Computed values

Q: What does r2SCAN meta-GGA give for glassy Zr0.87Y0.13O1.935 (remark: a learned potential made the glass)?
A: The static dielectric constant is 23.958.

Task: estimate the r2SCAN meta-GGA result for amorphous Hf54Ta28La18 oxide (remark: a learned potential made the glass).
Answer: static dielectric constant 19.930

Task: estimate the r2SCAN meta-GGA result for glassy Ga0.47Zn0.27Al0.14In0.12O1.365 (remark: a learned potential made the glass).
Answer: static dielectric constant 11.257

Task: estimate the r²SCAN+rVV10 result for amorphous Sb15Se75Te10 (remark: a learned potential made the glass).
Answer: static dielectric constant 24.1

Task: estimate the r2SCAN meta-GGA result for glassy SiAlBaOxNy (Si:Al:Ba = 56:36:8, O:N = 93:7) (remark: a learned potential made the glass).
Answer: static dielectric constant 6.107

Task: estimate the r2SCAN meta-GGA result for glassy Si0.52Al0.36B0.12O1.76 (remark: a learned potential made the glass).
Answer: static dielectric constant 4.949

Q: What does r2SCAN meta-GGA give for amorphous In40Ga32Zn28 oxide (remark: a learned potential made the glass)?
A: The static dielectric constant is 14.091.

Task: estimate the r²SCAN+rVV10 result for glassy S73Sb5Te22 (remark: a learned potential made the glass).
Answer: static dielectric constant 14.5

Q: What does r2SCAN meta-GGA give for glassy In0.67Ga0.33O1.5 (remark: a learned potential made the glass)?
A: The static dielectric constant is 14.874.

Q: What does r2SCAN meta-GGA give for glassy Sn0.57Ga0.34Ge0.09O1.83 (remark: a learned potential made the glass)?
A: The static dielectric constant is 14.084.

Task: estimate the r2SCAN meta-GGA result for glassy Al0.86Zr0.14O1.57 (remark: a learned potential made the glass).
Answer: static dielectric constant 11.184

Q: What does r2SCAN meta-GGA give for amorphous Al57Si37Zr6 oxide (remark: a learned potential made the glass)?
A: The static dielectric constant is 7.065.

Task: estimate the r2SCAN meta-GGA result for glassy In0.71Hf0.29O1.645 (remark: a learned potential made the glass).
Answer: static dielectric constant 17.846

Q: What does r2SCAN meta-GGA give for glassy SiAlCaOxNy (Si:Al:Ca = 58:35:7, O:N = 86:14) (remark: a learned potential made the glass)?
A: The static dielectric constant is 6.286.

Q: What does r2SCAN meta-GGA give for glassy SiLaOxNy (Si:La = 79:21, O:N = 46:54) (remark: a learned potential made the glass)?
A: The static dielectric constant is 10.864.

Q: What does r2SCAN meta-GGA give for glassy Ge44Se30Si26 (remark: a learned potential made the glass)?
A: The static dielectric constant is 16.751.